DFT results

1. Al8SbAs7 (F-43m), interstitial Li, an ordered alloy: DD-RSH-CAM minimum Li–As interatomic distance in charge state +1 2.48 angstrom